Simulation summary

At the DFT-PBEsol level, InB4Sb5 in Imm2 shows a bulk modulus K of 84 GPa.

According to DFT-HSE06, ZrPb2 in Cmcm has a bulk modulus K of 80 GPa.

According to DFT-HSE06, tetragonal HfRh2Pt intermetallic in P4/mmm, tetragonal has a bulk modulus K of 250 GPa.

According to DFT-PBEsol, monoclinic Pb2CdSeSTe in Cm, monoclinic has a bulk modulus K of 57 GPa.

At the DFT-HSE06 level, hexagonal LaAu5 intermetallic in P6/mmm, hexagonal shows a bulk modulus K of 114 GPa.

At the DFT-r2SCAN level, tetragonal Hf2RhNi intermetallic in P4/mmm, tetragonal shows a bulk modulus K of 174 GPa.

At the DFT-PBEsol level, triclinic AuInTeSe in P1, triclinic shows a bulk modulus K of 25 GPa.

According to PET-OMat-S (machine-learned potential), cubic LaCaAuAg intermetallic in F-43m, cubic has a bulk modulus K of 52 GPa.

According to MACE-MPA-0 (machine-learned potential), monoclinic KCd2InTeSe3 in Cm, monoclinic has a bulk modulus K of 24 GPa.

At the DFT-PBEsol level, rhombohedral magnesium cadmium mercury telluride (Mg2Cd2HgTe5) in R3m, rhombohedral shows a bulk modulus K of 39 GPa.

According to rVV10, HfSn2S5Se in P3m1 has a bulk modulus K of 37 GPa.

According to DFT-PBEsol, defect chalcopyrite zinc aluminum selenide has a bulk modulus K of 43 GPa. In the lab, ZnAl2Se4 (I-4) shows a bulk modulus of 43.7 GPa (defect chalcopyrite, second-order Birch-Murnaghan fit, high-pressure X-ray diffraction).

According to DFT-HSE06, perovskite LiNiH3 has a bulk modulus K of 98 GPa.

According to DFT-r2SCAN, monoclinic HfMnFe6Al4 intermetallic in C2/m, monoclinic (remark: doubtful: it relaxed to a cell whose proportions differ from the given one's by over 8%) has a bulk modulus K of 115 GPa.

According to DFT-HSE06, rhombohedral CoCuAl4 intermetallic in R-3m, rhombohedral has a bulk modulus K of 107 GPa.

According to DFT-PBEsol, Cd7HgS8 in P3m1 has a bulk modulus K of 61 GPa.

At the PET-OMat-S (machine-learned potential) level, trigonal Pd9AgAu2 intermetallic in P-3m1, trigonal shows a bulk modulus K of 157 GPa.

At the PET-OMat-S (machine-learned potential) level, cubic magnesium cobalt platinum antimonide (Mg4CoPt3Sb4) in P-43m, cubic shows a bulk modulus K of 88 GPa.

According to DFT (LDA), monoclinic yttrium silver tin sulfide (YAgSn2S4) in P2/m, monoclinic has a bulk modulus K of 75 GPa.

According to DFT-PBEsol, cubic MnFeGa2 intermetallic in Fm-3m, cubic has a bulk modulus K of 169 GPa.

According to PET-OMat-S (machine-learned potential), orthorhombic lanthanum zirconium carbide (LaZrC) in Pmmn, orthorhombic has a bulk modulus K of 34 GPa.

According to DFT-PBEsol, orthorhombic Cs4Na2Li2Te3Se in Fmm2, orthorhombic has a bulk modulus K of 17 GPa.

At the DFT-PBEsol level, triclinic zinc cadmium nitride (ZnCdN12) in P1, triclinic shows a bulk modulus K of 15 GPa.

According to MACE-MPA-0 (machine-learned potential), orthorhombic magnesium niobate (MgNb2O6) in Amm2, orthorhombic has a bulk modulus K of 46 GPa.

At the PET-OMAD-S (machine-learned potential) level, monoclinic CdMg3Se2STe in Cm, monoclinic shows a bulk modulus K of 46 GPa.

According to DFT-HSE06, Hf2SnSb3 in P-4m2 has a bulk modulus K of 96 GPa.

At the SevenNet-0 (machine-learned potential) level, rhombohedral Mg2Hg5Se2Te5 in R3m, rhombohedral shows a bulk modulus K of 36 GPa.

At the PET-OMat-S (machine-learned potential) level, Y2In2Se in R-3m shows a bulk modulus K of 57 GPa.

According to DFT-r2SCAN, tetragonal LaAu4 intermetallic in I4/mmm, tetragonal has a bulk modulus K of 105 GPa.

At the BEEF-vdW level, cubic strontium silver arsenide (Sr2AgAs) in Fm-3m, cubic shows a bulk modulus K of 34 GPa.

At the DFT-PBEsol level, tetragonal scandium titanium silicide (ScTi2Si2) in P4/mbm, tetragonal shows a bulk modulus K of 130 GPa.

At the DFT-PBEsol level, Ba5Mg in P4/mmm shows a bulk modulus K of 10 GPa.